DFT results

formula, system, functional, remark, result
nitrogen incorporated in place of oxygen in an amorphous Ga-Zn-O network (Ga-to-Zn ratio of 1 to 1), "O site, originally CN = 3 with r(O–Ga) = 1.85, 1.86, 1.87 Å", DD-PBE0, "a learned potential made the glass; not checked against measurements, and a related check on crystals missed; one site in one model", "reaction energy of filling the O vacancy (negative if favourable) (from ½N2, charge 0 when empty and -1 when filled, Fermi level at the conduction band minimum) -0.76 eV; reaction energy of filling the O vacancy (negative if favourable) (from ½N2, charge +2 when empty and -1 when filled, Fermi level at the conduction band minimum) -3.66 eV"
Cl on O's site in amorphous Ga-Zn oxide (Ga:Zn = 5:1), mean over sites, HISS, a learned potential made the glass; not checked against measurements, "reaction energy of filling the O vacancy (negative if favourable) (from ½Cl2, charge 0 when empty and +1 when filled, Fermi level at the conduction band minimum) -0.17 eV"
chlorine incorporated in place of oxygen in an amorphous Ga-Zn-O network (Ga-to-Zn ratio of 1 to 2), site-averaged value, r²SCAN, a learned potential made the glass; not checked against measurements, "reaction energy of filling the O vacancy (negative if favourable) (from ½Cl2, charge 0 when empty and +1 when filled, Fermi level at the conduction band minimum) -2.20 eV; reaction energy of filling the O vacancy (negative if favourable) (from ½Cl2, charge +2 when empty and +1 when filled, Fermi level at the conduction band minimum) -2.53 eV"
Cl_O defect in a-In-Ga-Zn-O with a cation ratio of In:Ga:Zn = 3:1:1, "O site, originally CN = 3 with r(O–In) = 2.06, 2.06, 2.17 Å", HISS, a learned potential made the glass; not checked against measurements; one site in one model, "reaction energy of filling the O vacancy (negative if favourable) (from ½Cl2, charge 0 when empty and +1 when filled, Fermi level at the conduction band minimum) -1.96 eV"